| formula | space group | case | method | remark | result |
|---|---|---|---|---|---|
| alpha-FeSO4 | Cmcm, No. 63 | +2.4% uniaxial strain along [100], other dimensions held | LDA+U | - | magnetic moment 0.67 μ_B/atom |
| CsLi3S2 | P-3m1, No. 164 | - | MS2 | - | computed Eg 3.11 eV |
| Ta3V7Ge6 | P-62m, No. 189 | - | optB86b-vdW | doubtful: it includes the strain energy of another functional's geometry | enthalpy of formation -0.35 eV per atom |
| In4GaPAs4 | I4mm, No. 107 | -1.5% uniaxial strain along [100] | DFT-PBE | - | mean density of states in a window of roughly ±0.2 eV centred on EF 0.553 states/eV per atom; energy difference ΔE with respect to the unstrained lattice 0.813 meV atom⁻¹; σ_uniaxial (tensile > 0) -0.895 GPa |